First-principles data

When VRe2O8 [#164] is calculated with r2SCAN+rVV10, the magnetic moment is 0.00 μB per atom.
When YTeCl [#129] is calculated with r2SCAN+rVV10, the magnetic moment is 0.00 μB per atom.